Formula & Functional & Remark & Activation barrier from the separately adsorbed reactants [eV] \\
\hline
the reaction CH3C(O)C(CH)CH2* + O* → CH2C(CH)C(CH2)O* + OH* on Ru(10-11) & r2SCAN+rVV10//rev-vdW-DF2 & the same calculation in rev-vdW-DF2 missed its lab check; the barrier may be too low, as DFT didn't follow the whole path & 1.38 \\
reaction Cu(C2H5)* + H* → Cu* + C2H6* on Al-terminated θ-CuAl2(001) & RPBE//rev-vdW-DF2 & a lower minimum lies just before the saddle & 0.70 \\